Computed values

NbSc2B6 (P6/mmm), C at the B position (CB), dopant: C, 16.7% | r2SCAN (remark: doubtful: the average over energy may be far from the value at the Fermi level itself, and can even change the other way) | DOS near E_F (about ±0.4 eV) 0.128 states/eV per atom
PdMnNb2 (P4/mmm), Pt at the Pd position (PtPd), 1/8 substitution | r2SCAN | DOS near E_F (about ±0.4 eV) 0.707 states/eV per atom